Computed values

H-terminated Ge(100)-(2×1) (one H per dimer atom), etch step (*Ge)2(*GeH)Ge(OH) + H2O(g) + H2O(g) → (*Ge)(*GeH)Ge(OH)2 + *GeH + H2O(g) (H2O breaking the Ge-Ge back bond, with a second H2O as the proton's relay), periodic slab with a lateral area of 1.28 nm²
functional: r2SCAN+rVV10
Ge–O distance of the newly created bond at the product geometry: 1.79 Å
Ge–H distance of the newly created bond at the product geometry: 1.53 Å